First-principles data

We ran spin-polarized r2SCAN+rVV10 on geometries relaxed without spin on a shorted capacitor of wurtzite ZnO (0001) between Ti(0001) electrodes (8 cation planes thick, hcp Ti strained to fit the film, single domain) (remark: the same calculation in r2SCAN+rVV10 missed its lab check; an electrode reconstructed; an interface reacted; carriers spilled into the film in r2SCAN+rVV10, so barriers and fields reflect a pinned band edge, not the interface; includes any change in the interface's bonding) and found that its change in the interfacial barrier EC − EF on ferroelectric switching (P away from minus toward the electrode) is -0.68 eV. We ran r2SCAN+rVV10 on one NO molecule in densified SiO₂ glass (at one cell's bottleneck, in a ring of 10 Si and 10 O atoms, centred 2.04 Å from the nearest atom of the undisturbed glass, closest contact N to O 2.23 Å, at the transition state) (remark: the glass is a bond-switching model; the search can miss sites where the gas takes an electron or reacts) and found that its highest harmonic vibrational wavenumber of the guest in the rigid glass is 1920 cm-1, its 2nd highest harmonic eigenfrequency of the guest with the glass immobilised is 340 cm-1, its harmonic vibrational frequency of the guest's 3rd highest mode with the glass atoms frozen is 330 cm-1, its rigid-host harmonic frequency ω of guest mode 4 (in descending order of frequency) is 210 cm-1 and its rigid-host harmonic frequency ω of guest mode 5 (in descending order of frequency) is 130 cm-1. When the reaction Ir(MeCp)(chd)* → Ir(cyclo[C(CH2)CHCHCHCH])(chd)* + H* on Ir(211) precovered with 7.7 O per nm² (1.82 nm² cell, chd: 1,3-cyclohexadiene) is calculated with harmonic transition-state theory on optB88-vdW//rev-vdW-DF2 (remark: the same calculation in rev-vdW-DF2 missed its lab check on clean surfaces' barriers; may be too fast, as any rise to the separated fragments isn't counted), the log10 of the reactive sticking probability at 300 °C, assuming no blocking by the layer is 0.0. We ran HISS on a Cr dopant on a La site in A-type lanthana (net spin 3 μB at charge 0 and 4 μB at charge -1) (remark: one vibration describes it poorly; the host also self-traps holes; such barriers missed their lab check, and real ones can be far lower) and found that its Marcus hole-capture barrier, q = -1 is 0.25 eV. We ran PBEsol on HSE06 geometries on the complex formed by a Mg dopant on a B site and a H interstitial defect in cubic boron nitride (charge +1, spin 1/2, about Cs symmetry, nucleus: B with 4 N at 1.52 to 1.57 Å, 1.52 Å from the atom with the most spin, mean of 2 alike) (remark: probably depends on the cell's size) and found that its ¹¹B isotropic HFCC is -6.51 MHz, its ¹¹B anisotropic hyperfine constant b (A∥ = a + 2b) is 0.84 MHz, its ¹¹B nuclear quadrupole coupling eQV_zz/h is -0.34 MHz and its net unpaired spin inside the atomic Voronoi polyhedron is 0.003 electrons. When Si(OEt)4 adsorbed on bare wurtzite ZnO(10-10) (coverage 0.54 per nm², intact) is calculated with r2SCAN+rVV10, the d_min(O_ads-Zn_surf) is 1.93 angstrom, the d_min(Si_ads-O_surf) is 1.70 angstrom, the largest change in d(Si–O) from the free to the adsorbed molecule is 0.219 angstrom, the largest change in d(C–O) from the free to the adsorbed molecule is 0.015 angstrom and the largest change in d(C–H) from the free to the adsorbed molecule is 0.011 angstrom. When an O atom (bonded to 1 In and 2 Ga; 3.27 Å from the defect) at interstitial H (charge -1; as a hydroxyl; nearest metals Ga at 2.3 Å, Ga at 2.4 Å, Ga at 2.6 Å, Ga at 3.0 Å and In at 3.3 Å) in amorphous indium gallium oxide with an atomic In:Ga ratio of 1:2 is calculated with DFT-r2SCAN (remark: such values missed their lab check; a learned potential made the glass; metals trap two of the electrons, and in HSE06 such forms are almost never as stable as charge +1), the electric quadrupole coupling constant C_Q of the O-17 nucleus is 4.12 MHz and the EFG asymmetry parameter η is 0.34. We ran LAK with a full core hole on r2SCAN geometries on an O atom (of a hydroxyl; neighbours Ga at 1.88 Å (which has 4 O), Zn at 2.07 Å (5 O); H at 0.969 Å; 0.97 Å from the defect) at interstitial H (charge +1; as a hydroxyl; nearest metals Ga at 2.4 Å, Zn at 2.5 Å, Ga at 2.8 Å, Zn at 2.9 Å and Ga at 3.1 Å) in a-InGaZnO (In:Ga:Zn = 3:2:1) (remark: such values missed their lab check; a learned potential made the glass) and found that its oxygen K-edge absorption threshold shift ΔE relative to the same atom in the absence of the defect is 1.18 eV and its shift of the intensity-weighted mean energy of the O K-edge absorption vs. the same atom with the defect absent is 0.49 eV. When an ordered monolayer of the phosphonic acid C4H11O3P (R-PO(OH)2 → RPO3H* + H*, R = butyl, H* on a surface anion) on uncoated AlN(10-10) substrate is calculated with rev-vdW-DF2 (remark: not checked against measurements; a small difference, which magnifies errors; at one density or more, protons moved, so the layer isn't quite the equation's product), the ΔE per added molecule (2.59 → 3.24 molecules/nm², ΔE < 0 favorable) is -6.9 eV. We ran HISS on a N dopant on a S site in zinc-blende ZnS (F-43m, #216) (net spin 1 μB at charge +2 and 0 μB at charge +1) (remark: it has rearranged away from the named sites; such values missed their lab check) and found that its structural relaxation energy of the q = +2 state from the atomic positions of the q = +1 state is 0.91 eV, its electron–phonon coupling strength (Huang–Rhys factor) in charge state +2, from the geometry of charge state +1 is 57, its energy of the effective phonon mode at charge +2, 1D configuration coordinate for the +2/+1 transition is 15 meV, its structural relaxation energy of the q = +1 state from the atomic positions of the q = +2 state is 1.08 eV, its electron–phonon coupling strength (Huang–Rhys factor) in charge state +1, from the geometry of charge state +2 is 41 and its energy of the effective phonon mode at charge +1, 1D configuration coordinate for the +2/+1 transition is 25 meV. We ran dielectric-dependent r2SCAN hybrid on r2SCAN geometries on Si_C at the C core of the basal-plane 30° Shockley partial dislocation in silicon carbide (P6₃mc, #186) (4H polytype, Burgers vector 1/3⟨1-100⟩, line along ⟨11-20⟩, glide plane (0001), core structure: glide set, with its core atoms paired along the line, one defect per 12.3 Å of line) (remark: the same calculation in r2SCAN missed its lab check in Si) and found that its Eb to the dislocation (q = 0, Eb > 0 attractive) is 2.32 eV. We ran r2SCAN ΔSCF on HSE06 geometries on a Si atom (bonded to 3 N at 1.73 to 1.80 Å; 1.7 Å from the defect's centre; 4.5 Å into the amorphous Si3N4 from the interface at the Ga face (0001) of GaN) at an N vacancy (charge 0; spin moment 1 μB; 3.4 Å into the amorphous Si3N4 from the interface at the Ga face (0001) of GaN) in a stack of Si₃N₄ on polar-face GaN (remark: atoms' shifts narrowly missed their lab check; one small model of the interface; the mean of any spin-split line; the frozen core made Si's shifts 12% too large in test molecules) and found that its ΔBE (Si 2p, same atom, with defect minus without) is -0.87 eV.